Computed values

## Ba2OTe [P4/nmm, #129]
r2SCAN results
remark: without LO-TO splitting
highest Γ-point phonon frequency: 372 cm^-1